DFT results

Within ωB97X-D3(BJ), the gas-phase reaction MoCp2 + Si(OH)(NH2)3 → MoH(OSi(NH2)3)Cp2 (second reactant: a molecular model of a silanol on nitride; surface modeled: silicon nitride) is found to have a Hirshfeld atomic charge on molybdenum in reactant 1 of 0.36 e, a second reactant's reacting H–O bond length of 0.96 angstrom and a MBO(H–O) for the reacting bond in the second reactant of 0.94. the gas-phase oxidative addition Mo(CH2CHCH2)Cp(CO) + CH4 → MoH(CH2CHCH2)(CH3)Cp(CO) was studied in ωB97X-D3(BJ), where its Hirshfeld atomic charge on molybdenum in reactant 1 equals 0.43 e, its second reactant's reacting C–H bond length equals 1.10 angstrom, its MBO(C–H) for the reacting bond in the second reactant equals 1.00 and its net atomic charge of C in the second reactant from Hirshfeld analysis equals -0.17 e.